First-principles data

At the GLLB-SC level, Ga5N3As2 (space group #5) shows a computed minimum direct band gap of 1.131 eV.

According to DD-r2SCANH, MgPb2Si2O7 (space group #113) (cell parameters taken from Ca2MgSi2O7) has a computed minimum direct band gap of 4.733 eV.